product complex (PC) for Hf(CH3O)3I + HI → Hf(CH3O)2I2 + CH3OH (protolysis, gas phase), singlet | ωB97M-V//ωB97X-D3(BJ) (remark: not checked against measurements) | enthalpy at 298 K relative to the separated reactants -82.3 kJ/mol
amorphous In-Ga-O with In:Ga = 1:2, O atom (bonded to 1 In and 2 Ga; 3.93 Å from the defect) at interstitial H (charge -1; as H on metal; nearest metals In at 1.8 Å, In at 2.0 Å, Ga at 2.7 Å, Ga at 2.9 Å and Ga at 3.0 Å) | r2SCAN (remark: such values missed their lab check; a learned potential made the glass; usually not the lowest form at this charge) | quadrupole coupling C_Q of ¹⁷O -5.33 MHz | field-gradient asymmetry η 0.61